r²SCAN gives lithium bismuthate (LiBiO3) (#161) a volume of 11.6 Å³/atom.